compound & space group & system & method & mean W 4f7/2 binding energy with a core hole [eV] & range of the W 4f7/2 binding energies over the sites [eV] \\
\hline
Cu2WO4 & P-1 & element: W & r²SCAN, with a core hole & 34.22 & 0.07 \\